First-principles data

La$_2$Pd$_3$AgGe$_4$ (P$\bar{4}$m2, No. 115) / mTASK / N(E) within ~0.4 eV of E$_F$: 0.400 states/eV per atom
InAu$_5$Sb$_2$ (P2$_1$/m, No. 11) / r²SCAN / N(E) within ~0.4 eV of E$_F$: 0.342 states/eV per atom
Ti2PBi (P63/mmc), neutral P-on-Bi antisite, 32-atom cell / r2SCAN+D3(BJ)+SOC / N(E) within ~0.4 eV of E$_F$: 0.562 states/eV per atom
YZn$_2$Al$_2$ (I4/mmm, No. 139), neutral point defect V$_{\mathrm{Al}}$, supercell of 25 atoms / PBEsol / N(E) within ~0.4 eV of E$_F$: 0.373 states/eV per atom
MoAl$_5$ (P6$_3$22, No. 182), point defect Nb$_{\mathrm{Al}}$ (site 2 of 3), 1 out of 40 / HSE06 / N(E) within ~0.4 eV of E$_F$: 0.189 states/eV per atom
Ca$_3$Pd$_2$Au$_7$ (C2/m, No. 12), point defect Sr$_{\mathrm{Ca}}$ (20-fold site), 1 out of 9 / r²SCAN / N(E) within ~0.4 eV of E$_F$: 0.360 states/eV per atom
WVS2Se2 (P1) / r2SCAN-L / N(E) within ~0.4 eV of E$_F$: 0.529 states/eV per atom
ZrAg$_2$ (I4/mmm, No. 139), point defect Ta$_{\mathrm{Zr}}$, 1 out of 9 / BEEF-vdW / N(E) within ~0.4 eV of E$_F$: 0.577 states/eV per atom
Pt$_5$Ag$_3$ (Cmmm, No. 65), point defect Li$_{\mathrm{Ag}}$ (next to 2 Ag and 10 Pt), doped with 8.33% lithium / r²SCAN / N(E) within ~0.4 eV of E$_F$: 0.767 states/eV per atom
HfTiInAl (P4mm, No. 99), neutral point defect Ti$_{\mathrm{Hf}}$, supercell of 32 atoms / r2SCAN+SOC / N(E) within ~0.4 eV of E$_F$: 0.711 states/eV per atom
Sc$_2$SbBi (Pbcm, No. 57), point defect Se$_{\mathrm{Bi}}$, 1 out of 8 / r2SCAN+SOC / N(E) within ~0.4 eV of E$_F$: 0.308 states/eV per atom
Sc$_3$Ge$_2$ (R$\bar{3}$, No. 148), point defect Ti$_{\mathrm{Sc}}$ (13-fold site), 1 out of 18 / HISS / N(E) within ~0.4 eV of E$_F$: 0.438 states/eV per atom
Mg$_5$Ag$_6$Al (C2/m, No. 12), neutral point defect Mg$_{\mathrm{Ag}}$ (next to 6 Ag, 2 Al and 6 Mg), supercell of 24 atoms / LDA / N(E) within ~0.4 eV of E$_F$: 0.279 states/eV per atom
PtIn$_5$ (C2/m, No. 12), point defect Sn$_{\mathrm{In}}$ (site 3 of 4), 1 out of 20 / HSE06 / N(E) within ~0.4 eV of E$_F$: 0.229 states/eV per atom
TaNbS$_4$ (C2/m, No. 12) / MS-PBEl / N(E) within ~0.4 eV of E$_F$: 0.620 states/eV per atom
Au$_5$Ag$_6$In$_3$ (P3m1, No. 156) / r2SCAN+SOC / N(E) within ~0.4 eV of E$_F$: 0.283 states/eV per atom
Ca$_4$InSb (P4/mmm, No. 123), neutral point defect Sb$_{\mathrm{Ca}}$, supercell of 24 atoms / PBEsol / N(E) within ~0.4 eV of E$_F$: 0.474 states/eV per atom
BaMgAu (P31m, No. 157) / r2SCAN+SOC / N(E) within ~0.4 eV of E$_F$: 0.650 states/eV per atom
Ti$_8$ZnSb$_2$ (C2/m, No. 12) / r²SCAN / N(E) within ~0.4 eV of E$_F$: 1.039 states/eV per atom
BaCa3Al8 (P3m1), neutral Ca vacancy (next to 12 Al and 4 Ca), 36-atom cell / r2SCAN+SOC / N(E) within ~0.4 eV of E$_F$: 0.465 states/eV per atom
Ni$_7$Sn (Fm$\bar{3}$m, No. 225) / r2SCAN+rVV10 / N(E) within ~0.4 eV of E$_F$: 0.950 states/eV per atom / spin polarization P close to the Fermi level: -62.37 % / highest spin moment of any atom: 0.888 Bohr magnetons
MnPd$_{14}$Cu (P4/mmm, No. 123) / r²SCAN / N(E) within ~0.4 eV of E$_F$: 1.146 states/eV per atom / spin polarization P close to the Fermi level: -16.49 % / highest spin moment of any atom: 4.258 Bohr magnetons
Sc6GeSe2S3 (C2/m) / r2SCAN+SOC / N(E) within ~0.4 eV of E$_F$: 0.447 states/eV per atom
MgZrRh (Pnma, No. 62), point defect Ir$_{\mathrm{Rh}}$, 1 out of 8 / optB86b-vdW / N(E) within ~0.4 eV of E$_F$: 0.612 states/eV per atom
Ag$_3$TeS$_3$ (P2$_1$/m, No. 11) / rev-vdW-DF2 / N(E) within ~0.4 eV of E$_F$: 0.241 states/eV per atom
PdAu$_6$Sn (P$\bar{6}$m2, No. 187), point defect Al$_{\mathrm{Sn}}$, 1 out of 6 / r2SCAN+rVV10 / N(E) within ~0.4 eV of E$_F$: 0.315 states/eV per atom
Mg$_4$Zn$_4$S$_3$O$_2$SeTe$_2$ (Pmm2, No. 25) / LDA (VWN) / N(E) within ~0.4 eV of E$_F$: 0.085 states/eV per atom
SrRhSn (P4/nmm), neutral Sn vacancy, 24-atom cell / PBEsol / N(E) within ~0.4 eV of E$_F$: 0.706 states/eV per atom
Ba$_6$Mg$_5$Ag (Cmmm, No. 65) / PBEsol / N(E) within ~0.4 eV of E$_F$: 0.962 states/eV per atom / arithmetic mean of the Voigt and Reuss shear moduli: 9.73 GPa / VRH-averaged elastic modulus E: 24.92 GPa / Poisson's ratio from the Hill-averaged bulk and shear moduli: 0.281 / polycrystalline longitudinal sound velocity: 2.880 km s⁻¹ / polycrystalline transverse sound velocity: 1.589 km s⁻¹
paramontroseite VO$_2$ / HSE06 / N(E) within ~0.4 eV of E$_F$: 0.003 states/eV per atom / highest spin moment of any atom: 0.890 Bohr magnetons
Mn$_2$Fe$_3$Co$_2$Ni$_3$ (Pm, No. 6) / HSE06 / N(E) within ~0.4 eV of E$_F$: 0.362 states/eV per atom / spin polarization P close to the Fermi level: -43.35 % / highest spin moment of any atom: 3.674 Bohr magnetons
HfZr$_6$N$_7$ (C2/m, No. 12), neutral point defect V$_{\mathrm{N}}$ (site 3 of 4), supercell of 28 atoms / r2SCAN+D3(BJ) / N(E) within ~0.4 eV of E$_F$: 0.317 states/eV per atom